First-principles data

- pristine Ru(10-10), reaction Ru(EtCp)2 → C14H17Ru* + H* (by C-H scission; Ru(EtCp)2 = bis(ethylcyclopentadienyl)ruthenium) at a full inhibitor layer of (dimethylamino)trimethylsilane (bound by SiMe3(NMe2) → SiC5H14N* + ½ H2; 2.2 per nm²), less one molecule per cell,, in-plane cell area 0.92 nm²: r2SCAN+rVV10 (remark: not checked against measurements; crowded by its periodic images; its electronic state is in doubt; r2SCAN+rVV10's magnetism here may be an artefact) activation barrier from the adsorbed state 0.77 eV
- amorphous SiO2 film surface with an areal OH density of 4.1/nm², reaction O-H* + Ni(dmap)2 → O-Ni(dmap)* + Hdmap (Ni(dmap)2 = bis(1-dimethylamino-2-propoxo)nickel) at a full inhibitor layer of (dimethylamino)trimethylsilane (bound by SiMe3(NMe2) + H* → SiC3H9* + C2H7N; 2.8 per nm²), in-plane cell area 1.45 nm²: ωB97M-V//r2SCAN+rVV10 (remark: not checked against measurements; crowded by its periodic images; from a constrained structure, not a true saddle; its electronic state is in doubt; one patch of a glass that a learned potential made; the slab has a lower form) activation barrier from the adsorbed state 2.55 eV